DFT results

## B4 zinc oxide, silver substitutional on zinc complexed with a sodium substitutional on zinc, ground-state structure at each charge state q
HSE06 results
remark: not checked against measurements
ε(0/-1) − E_VBM at ΔV/V = -1.5% (hydrostatic): 0.672 eV
ε(0/-1) − E_VBM at ΔV/V = +1.5% (hydrostatic): 0.697 eV
(0/-1) charge transition level above the VBM at -2% biaxial strain in the (001) plane: 0.639 eV
CTL (0/-1) from the valence band edge at -1% strain, [100] uniaxial loading, most favourable orientation: 0.675 eV
CTL (0/-1) from the valence band edge at +1% strain, [100] uniaxial loading, most favourable orientation: 0.696 eV

## sinoite (disilicon dinitride oxide), aluminum substitutional on silicon complexed with a nitrogen vacancy, ground-state structure at each charge state q
HSE06 results
remark: the supercell may bias an open shell's anisotropy; not checked against measurements
ε(0/-1) − E_VBM at ΔV/V = -1.5% (hydrostatic): 4.239 eV
ε(0/-1) − E_VBM at ΔV/V = +1.5% (hydrostatic): 4.089 eV
(0/-1) charge transition level above the VBM at -2% biaxial strain in the (001) plane: 4.120 eV
(0/-1) charge transition level above the VBM at +2% biaxial strain in the (001) plane: 4.181 eV
ε(0/-1) − E_VBM under [100] uniaxial stress at -1% strain: 4.177 eV
ε(0/-1) − E_VBM under [100] uniaxial stress at +1% strain: 4.129 eV

## cubic scandium oxide (Ia3̄), aluminum substitutional on scandium complexed with a nitrogen substitutional on oxygen, ground-state structure at each charge state q
HSE06 results
remark: the pair may not be bound; the supercell may bias an open shell's anisotropy; not checked against measurements
ε(0/-1) − E_VBM at ΔV/V = -1.5% (hydrostatic): 2.474 eV
ε(0/-1) − E_VBM at ΔV/V = +1.5% (hydrostatic): 2.434 eV
thermodynamic transition level 0/-1 above the valence band edge for -2% biaxial strain on (001), in the most stable defect orientation: 2.485 eV
thermodynamic transition level 0/-1 above the valence band edge for +2% biaxial strain on (001), in the most stable defect orientation: 2.371 eV
CTL (0/-1) from the valence band edge at -1% strain, [110] uniaxial loading, most favourable orientation: 2.441 eV
CTL (0/-1) from the valence band edge at +1% strain, [110] uniaxial loading, most favourable orientation: 2.438 eV

## wurtzite GaN (P63mc), Fe on Ga's site next to a vacancy of Ga, in its lowest form at each charge
HSE06 results
remark: the spin is unsure; not checked against measurements
ε(+1/0) − E_VBM at ΔV/V = -1.5% (hydrostatic): 0.654 eV
ε(+1/0) − E_VBM at ΔV/V = +1.5% (hydrostatic): 0.773 eV
(+1/0) charge transition level above the VBM at +2% biaxial strain in the (001) plane: 0.730 eV
CTL (+1/0) from the valence band edge at -1% strain, [100] uniaxial loading, most favourable orientation: 0.655 eV
CTL (+1/0) from the valence band edge at +1% strain, [100] uniaxial loading, most favourable orientation: 0.710 eV

## monoclinic zirconia (P2₁/c), lanthanum substitutional on zirconium complexed with a niobium substitutional on zirconium, ground-state structure at each charge state q
HSE06 results
remark: the pair may not be bound; the supercell may bias an open shell's anisotropy; not checked against measurements
ε(-1/-2) − E_VBM at ΔV/V = -1.5% (hydrostatic): 4.751 eV
ε(-1/-2) − E_VBM at ΔV/V = +1.5% (hydrostatic): 4.605 eV
(-1/-2) charge transition level above the VBM at +2% biaxial strain in the (001) plane: 4.506 eV
ε(-1/-2) − E_VBM under [100] uniaxial stress at -1% strain: 4.724 eV
ε(-1/-2) − E_VBM under [100] uniaxial stress at +1% strain: 4.615 eV

## cubic zinc selenide, zinc vacancy, ground-state structure at each charge state q
HSE06 results
remark: not checked against measurements
ε(-1/-2) − E_VBM at ΔV/V = -1.5% (hydrostatic): 0.671 eV

## diamond-cubic Ge (Fd-3m), S on Ge's site, in its lowest form at each charge
HSE06 results
ε(+1/0) − E_VBM at ΔV/V = -1.5% (hydrostatic): 0.457 eV
ε(+1/0) − E_VBM at ΔV/V = +1.5% (hydrostatic): 0.494 eV
thermodynamic transition level +1/0 above the valence band edge for -2% biaxial strain on (001), in the most stable defect orientation: 0.333 eV
thermodynamic transition level +1/0 above the valence band edge for +2% biaxial strain on (001), in the most stable defect orientation: 0.321 eV
CTL (+1/0) from the valence band edge at -1% strain, [110] uniaxial loading, most favourable orientation: 0.364 eV
CTL (+1/0) from the valence band edge at +1% strain, [110] uniaxial loading, most favourable orientation: 0.404 eV

## boron nitride (BN) (F4̄3m), sulfur substitutional on nitrogen complexed with a sulfur substitutional on nitrogen, ground-state structure at each charge state q
HSE06 results
remark: the pair may not be bound; not checked against measurements
ε(+2/0) − E_VBM at ΔV/V = -1.5% (hydrostatic): 5.261 eV
ε(+2/0) − E_VBM at ΔV/V = +1.5% (hydrostatic): 5.161 eV
thermodynamic transition level +2/0 above the valence band edge for -2% biaxial strain on (001), in the most stable defect orientation: 5.172 eV
thermodynamic transition level +2/0 above the valence band edge for +2% biaxial strain on (001), in the most stable defect orientation: 4.878 eV
CTL (+2/0) from the valence band edge at -1% strain, [110] uniaxial loading, most favourable orientation: 5.162 eV
CTL (+2/0) from the valence band edge at +1% strain, [110] uniaxial loading, most favourable orientation: 5.122 eV

## ordered Hf₀.₅Zr₀.₅O₂ (Pc), yttrium substitutional on hafnium complexed with an oxygen vacancy, alloy with ordered site occupancies, energetically preferred defect structure taken separately for each charge
HSE06 results
remark: the supercell may bias an open shell's anisotropy; not checked against measurements
ε(+1/0) − E_VBM at ΔV/V = -1.5% (hydrostatic): 3.865 eV
ε(+1/0) − E_VBM at ΔV/V = +1.5% (hydrostatic): 3.904 eV
(+1/0) charge transition level above the VBM at -2% biaxial strain in the (001) plane: 3.888 eV
(+1/0) charge transition level above the VBM at +2% biaxial strain in the (001) plane: 3.893 eV
ε(+1/0) − E_VBM under [100] uniaxial stress at -1% strain: 3.869 eV
ε(+1/0) − E_VBM under [100] uniaxial stress at +1% strain: 3.901 eV

## monoclinic HfO2 (P21/c), Si on Hf's site next to Ti on Hf's site, in its lowest form at each charge
HSE06 results
remark: the spin is unsure; the supercell may bias an open shell's anisotropy; not checked against measurements
ε(-1/-2) − E_VBM at ΔV/V = -1.5% (hydrostatic): 4.968 eV
ε(-1/-2) − E_VBM at ΔV/V = +1.5% (hydrostatic): 4.838 eV
(-1/-2) charge transition level above the VBM at -2% biaxial strain in the (001) plane: 5.340 eV
(-1/-2) charge transition level above the VBM at +2% biaxial strain in the (001) plane: 4.582 eV
ε(-1/-2) − E_VBM under [100] uniaxial stress at -1% strain: 5.012 eV
ε(-1/-2) − E_VBM under [100] uniaxial stress at +1% strain: 4.767 eV

## β-gallium oxide (C2/m), iron substitutional on gallium complexed with a sulfur substitutional on oxygen, ground-state structure at each charge state q
HSE06 results
remark: the supercell may bias an open shell's anisotropy; not checked against measurements
ε(0/-1) − E_VBM at ΔV/V = -1.5% (hydrostatic): 3.618 eV
ε(0/-1) − E_VBM at ΔV/V = +1.5% (hydrostatic): 3.520 eV
(0/-1) charge transition level above the VBM at -2% biaxial strain in the (001) plane: 3.651 eV
(0/-1) charge transition level above the VBM at +2% biaxial strain in the (001) plane: 3.363 eV
ε(0/-1) − E_VBM under [100] uniaxial stress at -1% strain: 3.574 eV
ε(0/-1) − E_VBM under [100] uniaxial stress at +1% strain: 3.562 eV

## diamond cubic silicon, substitutional indium complexed with an iron interstitial defect, ground-state structure at each charge state q
HSE06 results
ε(+1/0) − E_VBM at ΔV/V = -1.5% (hydrostatic): 0.152 eV
ε(+1/0) − E_VBM at ΔV/V = +1.5% (hydrostatic): 0.186 eV
thermodynamic transition level +1/0 above the valence band edge for -2% biaxial strain on (001), in the most stable defect orientation: 0.067 eV
thermodynamic transition level +1/0 above the valence band edge for +2% biaxial strain on (001), in the most stable defect orientation: 0.043 eV
CTL (+1/0) from the valence band edge at -1% strain, [110] uniaxial loading, most favourable orientation: 0.109 eV
CTL (+1/0) from the valence band edge at +1% strain, [110] uniaxial loading, most favourable orientation: 0.145 eV